First-principles data

Within r2SCAN with HSE06 band edges, the V_Mg defect in calcium magnesium diphosphate (CaMgP2O7) [P-1] is found to have a (+2/+1) CTL above the VBM of 0.32 eV, a (+2/+1) CTL below the CBM of 6.89 eV, a (-1/-2) CTL above the VBM of 2.46 eV and a (-1/-2) CTL below the CBM of 4.75 eV. Cl on S's site in RbPt2S3 [R-3m] was studied in DD-RSH-CAM, where its (+1/0) CTL above the VBM equals 1.35 eV, its (+1/0) CTL below the CBM equals 1.24 eV, its (0/-1) CTL above the VBM equals 2.11 eV and its (0/-1) CTL below the CBM equals 0.48 eV. Within r2SCAN+rVV10 with HSE06 band edges, the Sb_Ge defect in Cd2GeSiAs4 [I-4] is found to have a (+1/0) CTL above the VBM of 1.00 eV and a (+1/0) CTL below the CBM of 0.01 eV. Within r2SCAN+rVV10 with HSE06 band edges, the Se_Hg defect in HgCd2Se3 [Cc] (remark: further charges may be stable) is found to have a (+2/+1) CTL above the VBM of 0.12 eV, a (+2/+1) CTL below the CBM of 0.81 eV, a (+1/0) CTL above the VBM of 0.34 eV and a (+1/0) CTL below the CBM of 0.59 eV. Within r2SCAN with HSE06 band edges, Cr on Mg's site in Cu2MgSiSe4 [Pmn21] (remark: further charges may be stable) is found to have a (0/-1) CTL above the VBM of 1.37 eV and a (0/-1) CTL below the CBM of 0.73 eV. The V_Ca defect in Ca2Al2Hf2O9 [Pbcn] was studied in r2SCAN with HSE06 band edges, where its (-1/-2) CTL above the VBM equals 1.95 eV and its (-1/-2) CTL below the CBM equals 4.90 eV. Within hybrid DFT (HSE06), interstitial H in Mg2TeSe [Cm] is found to have a (+1/-1) CTL above the VBM of 1.32 eV and a (+1/-1) CTL below the CBM of 1.69 eV. The V_P defect in RhSbP [P21/c] was studied in r2SCAN with HSE06 band edges, where its (0/-1) CTL above the VBM equals 0.01 eV and its (0/-1) CTL below the CBM equals 0.73 eV.